niobium phosphide NbP [I4₁md, tetragonal], cleavage fracture on (001) planes, NbAs prototype, cleavage through the 1.91 Å interlayer gap, complementary Nb and P terminations by PBEsol on rescaled r2SCAN geometries (remark: not checked against measurements; may be of another magnetic state; the clean faces are a reconstruction, which may need heat to form) → relaxed work of separation W_sep in the 1×1 surface cell (both surfaces combined) 3.63 J/m²
intermetallic Cu₃Au [Pm-3m, cubic], cleavage fracture on (100) planes, L1₂ structure, cleaved between planes 1.87 Å apart, pure Cu termination on one face and mixed Cu–Au on the other by RPBE on rescaled r2SCAN geometries (remark: not checked against measurements) → relaxed work of separation W_sep in the 1×1 surface cell (both surfaces combined) 2.16 J/m², sum of the unrelaxed surface energies of the two cleavage faces (γ1 + γ2) 2.20 J/m², σ_max of the rigid traction–separation curve (estimated at the r²SCAN peak position) 16.4 GPa
Re [P6₃/mmc, hexagonal], cleavage fracture on (10-11) planes, cut across the 1.75 Å interlayer gap by r2SCAN meta-GGA (remark: not checked against measurements; in r2SCAN the structure is unstable, or nearly so, even before it's strained) → relaxed work of separation W_sep in the 1×1 surface cell (both surfaces combined) 7.21 J/m², sum of the unrelaxed surface energies of the two cleavage faces (γ1 + γ2) 7.41 J/m², σ_max of the rigid traction–separation curve 48.6 GPa, opening displacement at peak traction 0.54 angstrom, unrelaxed cleavage energy per broken bond 0.92 eV
HfO2 [Pca21], cleavage on the (010) plane, polar orthorhombic structure, axes b < c < a, cut between atomic planes 0.71 Å apart, with O outermost on both sides by r2SCAN+rVV10 on r2SCAN geometries (remark: not checked against measurements) → relaxed work of separation W_sep in the 1×1 surface cell (both surfaces combined) 4.64 J/m², sum of the unrelaxed surface energies of the two cleavage faces (γ1 + γ2) 6.35 J/m², σ_max of the rigid traction–separation curve (estimated at the r²SCAN peak position) 48.3 GPa
Cu [Fm-3m], cleavage through a sheet of P on Cu sites in the (100) plane, 3.92 P per nm² or 1 per 4 primitive cells of the plane, neutral cell, cut between atomic planes 1.79 Å apart by PBEsol on rescaled r2SCAN geometries (remark: not checked against measurements) → relaxed cleavage energy (sum over both faces) 3.18 J/m²
RuO2 [P42/mnm], cleavage on the (110) plane, rutile-type structure, cut between atomic planes 0.70 Å apart, with O outermost on both sides by PBEsol on rescaled r2SCAN geometries (remark: not checked against measurements) → relaxed work of separation W_sep in the 1×1 surface cell (both surfaces combined) 2.63 J/m²
titanium oxide TiO₂ [I4₁/amd, tetragonal], cleavage fracture on (110) planes, anatase structure, cut between atomic planes 1.34 Å apart, with Ti and O outermost on both sides by r2SCAN meta-GGA (remark: not checked against measurements; may depend on the slab's thickness; the clean faces are a reconstruction, which may need heat to form) → relaxed work of separation W_sep in the 1×1 surface cell (both surfaces combined) 2.42 J/m²
Rh [Fm-3m], cleavage through a sheet of Y on Rh sites in the (111) plane, 4.0 Y per nm² or 1 per 4 primitive cells of the plane, neutral cell, cut between atomic planes 2.19 Å apart by r2SCAN+rVV10 on r2SCAN geometries (remark: not checked against measurements; r2SCAN probably overstates the clean faces' magnetism) → relaxed cleavage energy (sum over both faces) 4.38 J/m²
magnesium oxide MgO [Fm-3m, cubic], cleavage fracture on (210) planes, stepped fracture surface, lateral cell size 4.20 Å by 9.38 Å by r2SCAN+rVV10 on r2SCAN geometries (remark: not checked against measurements) → relaxed cleavage energy (sum over both faces, most stable structure found in r2SCAN) 3.66 J/m²
Ir [Fm-3m, cubic], cleavage fracture on a (111) plane decorated with Pd_Ir substitutional defects, Γ_Pd = 3.91 nm⁻² (1 per 4 primitive 2D cells), cell charge q = 0, cleaved between atomic planes spaced by 2.22 Å by r2SCAN meta-GGA (remark: not checked against measurements) → relaxed cleavage energy (sum over both faces) 4.70 J/m²